{"formula": "Mn2Ba3O6", "sg": "I4/mmm", "case": "temp. 300 K", "xc": "r²SCAN+U", "phononic part of the thermal conductivity [W m-1 K-1]": 3.9, "lattice thermal conductivity without isotope scattering [W m-1 K-1]": 3.9, "phonon thermal conductivity κph in grains of size 100 nm [W m-1 K-1]": 2.9, "lattice thermal diffusivity (D_lat) [mm²/s]": 1.7, "heat capacity at constant volume (Cv) [MJ/(m³ K)]": 2.36, "anharmonic phonon linewidth as a percentage of phonon frequency (weighted by heat capacity)": 3.5}
{"formula": "monoclinic Cu2SiS3", "sg": "Cc", "xc": "DFT-r2SCAN", "rms displacement of Cu along the a axis at 298 K [angstrom]": 0.123, "u_rms(Cu) along b at 298 K [angstrom]": 0.117, "rms displacement of Cu along c at 298 K [angstrom]": 0.118, "rms displacement of Si along the a axis at 298 K [angstrom]": 0.081, "u_rms(Si) along b at 298 K [angstrom]": 0.082, "rms displacement of Si along c at 298 K [angstrom]": 0.082}